[r²SCAN] LaPtAl3 intermetallic [I4mm]: resistivity ρ at 300 K = 25.8 μΩ-cm
[r²SCAN] BaZn2GaSn intermetallic [I4mm]: resistivity ρ at 300 K = 28.1 μΩ-cm
[r²SCAN] ScRu2Ga [Fm-3m]: resistivity ρ at 300 K = 32.6 μΩ-cm
[r²SCAN] V5RhGa2 intermetallic [P-4m2] (remark: doubtful): resistivity ρ at 300 K = 98.8 μΩ-cm
[r²SCAN] CaRhGeSi2 [I4mm]: resistivity ρ at 300 K = 42.5 μΩ-cm
[PBEsol] Ga2AlN2P [P3m1], +2% equibiaxial strain in (11-20), other strain components zero (remark: doubtful): resistivity ρ at 300 K = 37.4 μΩ-cm
[r²SCAN] LaYIr2B2N2 [P4mm]: resistivity ρ at 300 K = 35.7 μΩ-cm
[r²SCAN] LaAg2Al2 intermetallic [I4/mmm]: resistivity ρ at 300 K = 18.5 μΩ-cm
[PBEsol] Pt2CuAl [P4/mmm]: resistivity ρ at 300 K = 11.4 μΩ-cm
[PBEsol] WZrGe2 (tungsten zirconium germanide) [P-6m2]: resistivity ρ at 300 K = 19.3 μΩ-cm
[PBEsol] CaScS2 (calcium scandium sulfide) [P4/mmm]: resistivity ρ at 300 K = 29.0 μΩ-cm
[r²SCAN] Ti2CuB2 (titanium copper boride) [Cmmm]: resistivity ρ at 300 K = 17.5 μΩ-cm